Q: What does WC give for the (11-20) facet of ordered LaAs0.5Sb0.5 (space group P6_3/mmc) (film 4.4 angstroms in thickness)?
A: The electron affinity (EA) is 2.87 eV.

Q: What does PBEsol give for a thin (001)-oriented layer of Na2TiO3 (~8 Å thick, outermost Na replaced by Ag)?
A: The electron affinity (EA) is 3.69 eV.

Task: estimate the mBEEF result for the (11-20) facet of CsICl6 (space group R-3m) (film 10.0 angstroms in thickness).
Answer: electron affinity (EA) 5.12 eV

Task: estimate the HSE06 result for the (11-20) facet of Mg2Pb2SnS5 (space group R-3m) (film 5.9 angstroms in thickness).
Answer: electron affinity (EA) 3.58 eV